Simulation summary

According to RPBE//rev-vdW-DF2, CH3NH2(ads) → CH2NH2(ads) + H(ads) on Al-terminated Al3Ti(110) has an activation barrier from the adsorbed reactant of 1.81 eV and an energy of the transition state relative to the gas-phase reactant of 1.24 eV.

At the rev-vdW-DF2 level, SiH2Br2(ads) → SiHBr2(ads) + H(ads) on Si-terminated TaSi2(10-12) (remark: this method missed its lab check; it probably has a faster way to split) shows an activation barrier from the adsorbed reactant of 0.03 eV and an energy of the transition state relative to the gas-phase reactant of -0.96 eV.

At the RPBE//rev-vdW-DF2 level, NH2N(a) → NH2(a) + N(a) on the Rh(111) facet shows an activation barrier from the adsorbed reactant of 0.87 eV.

According to rev-vdW-DF2, the reaction MoOBr3* → MoBr3* + O* on Mo(111) (remark: this method missed its lab check; only an estimate, as no saddle converged; further bonds break past the saddle) has an activation barrier from the adsorbed reactant of 0.08 eV.

At the r2SCAN+rVV10//rev-vdW-DF2 level, the reaction CHOH* → CH* + OH* on Si-terminated IrSi(011) (axes b < a < c) (remark: the same calculation in rev-vdW-DF2 missed its lab check) shows an activation barrier from the adsorbed reactant of 0.08 eV.

At the optB88-vdW//rev-vdW-DF2 level, RuCl(CO)(a) → Ru(CO)(a) + Cl(a) on the Ru(0001) facet (remark: the same calculation in rev-vdW-DF2 missed its lab check) shows an activation barrier from the adsorbed reactant of 0.38 eV.

At the optB88-vdW//rev-vdW-DF2 level, CoH(PF2)(PF3)2(a) → Co(PF2)(PF3)2(a) + H(a) on CoAl(110)-Al/Co (remark: the same calculation in rev-vdW-DF2 missed its lab check; the program warned about an electronic state) shows an activation barrier from the adsorbed reactant of 0.11 eV.

According to rev-vdW-DF2, the reaction SiClI2* → SiClI* + I* on Si/Ti-terminated C54-TiSi2(131) (axes a < b < c) (remark: this method missed its lab check) has an activation barrier from the adsorbed reactant of 0.03 eV.

According to rev-vdW-DF2, the dissociation of Mo(NH2)(HF)F2* into Mo(NH2)F2* and HF* on Mo/N-terminated β-Mo2N(001) (remark: this method missed its lab check) has an activation barrier from the adsorbed reactant of 0.18 eV.

According to RPBE//rev-vdW-DF2, HBr* → Br* + H* on Si-terminated NbSi2(10-12) (remark: the saddle is mainly another motion than the bond's breaking) has an activation barrier from the adsorbed reactant of 0.13 eV and an energy of the transition state relative to the gas-phase reactant of 0.17 eV.

At the rev-vdW-DF2 level, cyclo[CH2CH2CH2CH2CH2]* to cyclo[CH2CH2CH2CH2CH]* + H* over Al-terminated θ-CuAl2(001) (remark: this method missed its lab check) shows an activation barrier from the adsorbed reactant of 1.27 eV and an energy of the transition state relative to the gas-phase reactant of 0.88 eV.

According to RPBE//rev-vdW-DF2, the reaction Ni(cyclo[C(CHCH3)CHCHCHCH])* → Ni* + cyclo[C(CHCH3)CHCHCHCH]* on Al/Ni-terminated NiAl(110) precovered with 2.1 I per nm² (in-plane cell area 0.94 nm²) (remark: only an estimate, as no saddle converged) has an activation barrier from the adsorbed reactant of 2.04 eV, a reverse activation barrier from the separately adsorbed products of 1.02 eV and an energy of the transition state less that on the clean surface, both relative to the gas of 0.43 eV.

At the r2SCAN+rVV10//rev-vdW-DF2 level, Al–I scission in adsorbed Al(N(CH3)2)3I yielding surface-bound Al(N(CH3)2)3 and I fragments on Al/Sc-terminated Al3Sc(111) (remark: the same calculation in rev-vdW-DF2 missed its lab check) shows an activation barrier from the adsorbed reactant of 0.38 eV.

According to optB88-vdW//rev-vdW-DF2, the *Si(CH3)(OC(CF3)(CHC(CF3)(O))) → *SiOC(CF3)(CHC(CF3)(O)) + *CH3 step on copper (111) (remark: the same calculation in rev-vdW-DF2 missed its lab check) has an activation barrier from the adsorbed reactant of 1.65 eV.

According to rev-vdW-DF2, the reaction Ir(cod)(Cp)* → Ir(cod)* + (Cp)* on Ir(211) (cod: 1,5-cyclooctadiene) (remark: this method missed its lab check; the path may rise further; only an estimate, as no saddle converged) has an activation barrier from the adsorbed reactant of 0.57 eV and an energy of the transition state relative to the gas-phase reactant of -1.62 eV.

According to RPBE//rev-vdW-DF2, the reaction CH2CH* → CH2* + CH* on Si-terminated tetragonal MoSi2(112) (remark: the surface itself rearranges) has an activation barrier from the adsorbed reactant of 0.99 eV.

According to rev-vdW-DF2, the elementary step SiHCH2CHCH2* → SiCH2CHCH2* + H* on the Si-terminated (011) surface of PtSi (axes b < a < c) (remark: this method missed its lab check) has an activation barrier from the adsorbed reactant of 0.62 eV.

According to RPBE//rev-vdW-DF2, the reaction AlH(N(CH3)3)* → Al(N(CH3)3)* + H* on Al-terminated γ-TiAl(110) has an activation barrier from the adsorbed reactant of 0.32 eV.

At the optB88-vdW//rev-vdW-DF2 level, the reaction Co(iPr-amd)* → Co(CH3CH(CH2)NC(CH3)NCH(CH3)CH3)* + H* on Co/Si-terminated CoSi(100) (iPr-amd: N,N'-diisopropylacetamidinate) (remark: the same calculation in rev-vdW-DF2 missed its lab check) shows an activation barrier from the adsorbed reactant of 1.11 eV.

At the optB88-vdW//rev-vdW-DF2 level, the reaction Mo(CH3C(CH2)(CH3)N)((CH3)3CN)(N(CH3)2)2* → Mo((CH3)3CN)(N(CH3)2)2* + CH3C(CH2)(CH3)N* on Si-terminated Mo3Si(110) (remark: the same calculation in rev-vdW-DF2 missed its lab check) shows an activation barrier from the adsorbed reactant of 1.32 eV.

According to rev-vdW-DF2, the reaction Al(C2H5)Cl* → AlCl* + C2H5* on Al-terminated RuAl(100) (remark: this method missed its lab check) has an activation barrier from the adsorbed reactant of 0.56 eV.

According to optB88-vdW//rev-vdW-DF2, SiCl3(a) → SiCl2(a) + Cl(a) on the W(110) facet (remark: the same calculation in rev-vdW-DF2 missed its lab check) has an activation barrier from the adsorbed reactant of 0.10 eV.

According to RPBE//rev-vdW-DF2, CoO(CH2CHCH2)(a) → Co(CH2CHCH2)(a) + O(a) on the Co(0001) facet has an activation barrier from the adsorbed reactant of 0.43 eV.